Calculations on BrCl2K (space group P2_1/c) with r2SCAN+rVV10 yield a calculated electronic band gap of 2.80 eV. With r2SCAN meta-GGA, we obtain for PdRuScZr (space group F-43m) a mean atomic volume of 17.5 Å^3/atom. Calculations on YbUSi2O7 (space group C2) with r2SCAN+U yield a closest Si–O contact distance of 1.63 Å, a closest Yb–O contact distance of 2.28 Å and a closest U–O contact distance of 2.30 Å. Calculations on Ba2GeP2 (space group P2_1/c) with HSE06 hybrid DFT yield a calculated electronic band gap of 0.94 eV. With r2SCAN meta-GGA, we obtain for Rh6YZn5 (space group Immm) a mean net atomic charge of Y from Bader analysis of 1.60 e, a mean net atomic charge of Rh from Bader analysis of -0.59 e and a mean net atomic charge of Zn from Bader analysis of 0.39 e. With r2SCAN meta-GGA, we obtain for Ge3Li2Sm2 (space group Cmcm) a stiffness matrix element C11 of 137 GPa, a stiffness matrix element C12 of 27.7 GPa, a stiffness matrix element C13 of 48.0 GPa, a stiffness matrix element C22 of 159 GPa, a stiffness matrix element C23 of 30.7 GPa and a stiffness matrix element C33 of 112 GPa. Calculations on GaMg2 (space group P-62m) with r2SCAN meta-GGA yield a R(450 nm) of 79 %, a R(550 nm) of 76 %, a R(633 nm) of 74 % and a R(650 nm) of 73 %. With r2SCAN meta-GGA, we obtain for Hf2NPdTi (space group P4/mmm) a Re εr at 633 nm wavelength of 4.6 and a dielectric loss factor ε″ at 633 nm wavelength of 17. Calculations on AgBr6LiNp (space group P-31c) with r2SCAN+rVV10 yield an effective density of states in the valence band at 300 K of 5.1e+20 cm⁻³, an energy separation to the next valence band of the same spin of 0.00 eV and an energy distance to the opposite-spin VBM of 0.11 eV. Calculations on Mg3O4V (space group Pm-3m) with r2SCAN+U yield a closest Mg–O contact distance of 2.12 Å and a closest V–O contact distance of 2.12 Å. Calculations on Cr5GaV6 (space group Immm) with r2SCAN meta-GGA yield a mean net atomic charge of V from Bader analysis of 0.50 e, a mean net atomic charge of Cr from Bader analysis of -0.41 e and a mean net atomic charge of Ga from Bader analysis of -0.96 e. Calculations on PtSbTe (space group Pmn2_1) with r2SCAN+rVV10 yield a volume-specific absorption cross-section σ_abs/V of a small sphere in H₂O (400–700 nm) of 11 μm²/μm³ and a volume-specific absorption cross-section σ_abs/V of a small sphere in H₂O (700–1350 nm) of 7.7 μm²/μm³. With r2SCAN meta-GGA, we obtain for Nb2WZr (space group P4/mmm) a stiffness matrix element C11 of 251 GPa, a stiffness matrix element C12 of 130 GPa, a stiffness matrix element C13 of 117 GPa, a stiffness matrix element C33 of 202 GPa, a stiffness matrix element C44 of 25.1 GPa and a stiffness matrix element C66 of 2.7 GPa. With HSE06 hybrid DFT, we obtain for Bi4Nb2O11 (space group P-1) a calculated smallest valence-to-conduction band separation at the same k-point of 3.52 eV, a calculated E_gap with SO coupling of 3.43 eV and a calculated lowest direct bandgap including spin-orbit interaction of 3.47 eV. With r2SCAN+rVV10, we obtain for AuIn2Te (space group Pmn21) an Au 5d partial density of states at the Fermi level per eV per Au atom of 0.054, an In 5s partial density of states at the Fermi level per eV per In atom of 0.10, an In 5p partial density of states at the Fermi level per eV per In atom of 0.13, a Te 5s partial density of states at the Fermi level per eV per Te atom of 0.019 and a Te 5p partial density of states at the Fermi level per eV per Te atom of 0.12. With r2SCAN+rVV10, we obtain for C13H20O7 (space group P2_1) a mean atomic volume of 8.2 Å^3/atom.